When Ba2MnB2O6 (space group C2/m, #12) (NM calculation) is calculated with SCAN, the theoretical energy band gap is 0.00 eV.
When anti-Ruddlesden–Popper Ca4As2O (space group I4/mmm, #139) (+0.75% biaxial strain parallel to (100)) is calculated with DD-r²SCANH, the theoretical energy band gap is 2.24 eV.
When Mg2Sc2Au (space group I4/mmm, #139) is calculated with DFT-HSE06, the theoretical energy band gap is 0.00 eV.
We ran DFT-HSE06 on Ti2PBi (space group P6_3/mmc, #194) (constrained to the Ti2PSb lattice) and found that its theoretical energy band gap is 0.00 eV.
When Fe6InGaB (space group P-6, #174) (magnetic ordering: ferromagnetic) is calculated with r²SCAN+rVV10, the theoretical energy band gap is 0.00 eV.
We ran DFT-r2SCAN on Hf3Nb2C3N2 (space group I4/mmm) and found that its theoretical energy band gap is 0.00 eV.
When Y2SnTe4 (space group P-1, #2) (P-1 configuration) is calculated with DFT-PBEsol, the theoretical energy band gap is 0.47 eV.
When Li8SnGeO8 (space group Amm2, #38) is calculated with evGW0@PBEsol, the theoretical energy band gap is 6.10 eV.
When tetragonal β-Bi2O3 (uniaxial ε_[110] = +1%, ε_⊥ = 0) is calculated with DFT-HSE06, the theoretical energy band gap is 2.84 eV. As measured, unstrained Bi2O3 (β, P-421c) has a band gap of 2.58 eV (indirect).
When YRuPO (space group P4/nmm, #129) (-1% biaxial strain parallel to (001)) is calculated with HISS, the theoretical energy band gap is 0.00 eV.
We ran DSH on Sc2VAsO8 (space group I-4, #82) (uniaxially strained by +2% along [001]) and found that its theoretical energy band gap is 5.39 eV.
We ran DFT-HSE06 on TaRu2CrN4 (space group R3m, #160) and found that its theoretical energy band gap is 0.00 eV.